First-principles data

PBEsol+SOC run on Au1 F6 Pd1 Rb2 (No. 225) (remark: doubtful: a missing or small moment may come from starting with too little spin, or none) finished: density of states within about 0.2 eV of the Fermi level = 0.292 states/eV per atom